Calculated properties

MACE-MPA-0 (machine-learned potential) run on Al6As5N (space group R3) finished: bulk elastic modulus = 77 GPa
r²SCAN run on Sc3BiN (space group Pm-3m) finished: bulk elastic modulus = 107 GPa
r²SCAN run on NbPt6Sn (space group P4/mmm) finished: bulk elastic modulus = 234 GPa
PET-OMat-S (machine-learned potential) run on Mn8Nb3Zn (space group P3m1) finished: bulk elastic modulus = 190 GPa
BEEF-vdW run on CsClF (space group I4/mmm) finished: bulk elastic modulus = 16 GPa
r²SCAN run on Cd3PbTe4 (space group Pm-3m) finished: bulk elastic modulus = 50 GPa
PET-OMat-S (machine-learned potential) run on C2V5Zn (space group Immm) finished: bulk elastic modulus = 197 GPa
PET-MAD-S 1.6 (machine-learned potential) run on ScAuGa (space group P-6m2) finished: bulk elastic modulus = 97 GPa
PBEsol run on Cu5Zn4Ga (space group P4/mmm) finished: bulk elastic modulus = 133 GPa
MACE-MPA-0 (machine-learned potential) run on CoRh2Pd2 (space group I4/mmm) finished: bulk elastic modulus = 202 GPa
PBEsol run on AuI6Na (space group P-1) finished: bulk elastic modulus = 8 GPa
PBEsol run on C2HfZr2 (space group Immm) finished: bulk elastic modulus = 175 GPa
PBEsol run on Ca4ClS2Sb (space group I4/mmm) finished: bulk elastic modulus = 47 GPa
HSE06 run on Ba2CoLiN (space group P4/mmm) finished: bulk elastic modulus = 49 GPa
PBEsol run on W2Ru5Ni (space group Amm2) finished: bulk elastic modulus = 330 GPa
PBEsol run on AsCrZr (space group Pnma) finished: bulk elastic modulus = 152 GPa
r²SCAN run on W3Au (space group Pm-3n) finished: bulk elastic modulus = 291 GPa
PBEsol run on AlFe6Ge (space group P-6m2), FM finished: bulk elastic modulus = 182 GPa
MACE-MPA-0 (machine-learned potential) run on Ag4FeY5 (space group P4/mmm) finished: bulk elastic modulus = 63 GPa
PET-OMAD-S+D3(BJ) (machine-learned potential) run on C6H21GaN3P (space group Cc) finished: bulk elastic modulus = 7 GPa
PET-OMat-S (machine-learned potential) run on YB2 (space group P6/mmm), on the lattice of NpB2 finished: bulk elastic modulus = 199 GPa
SevenNet-0+D3(BJ) (machine-learned potential) run on ordered Cd0.6Hg0.4Se (space group Imm2) finished: bulk elastic modulus = 49 GPa
SevenNet-0 (machine-learned potential) run on NbCo2Pt (space group P4/mmm) finished: bulk elastic modulus = 196 GPa
r²SCAN run on Al3Cd2Rh (space group R-3m), under 10 GPa finished: bulk elastic modulus = 151 GPa
MACE-MPA-0 (machine-learned potential) run on K2O6TaZr (space group Fm-3m) finished: bulk elastic modulus = 140 GPa
r2SCAN+rVV10 run on Hf2NbS5Te (space group P3m1) finished: bulk elastic modulus = 37 GPa
PBEsol run on FeRe7 (space group Fm-3m), in the unit cell of Mn7Fe finished: bulk elastic modulus = 1257 GPa
PET-OMat-S (machine-learned potential) run on Ag2CdSiSe2Te2 (space group Pm) finished: bulk elastic modulus = 41 GPa
PBEsol run on Hf3Zr3PtCu (space group R3) finished: bulk elastic modulus = 131 GPa
SevenNet-0 (machine-learned potential) run on Al2CuPSe2 (space group I-4m2) finished: bulk elastic modulus = 70 GPa
SevenNet-0 (machine-learned potential) run on Zr2AgNi3In2 (space group P-4m2) (remark: doubtful: it relaxed to a cell whose proportions differ from the given one's by over 8%) finished: bulk elastic modulus = 132 GPa
PBEsol run on Cl2GeSeSr4 (space group P2/m) finished: bulk elastic modulus = 27 GPa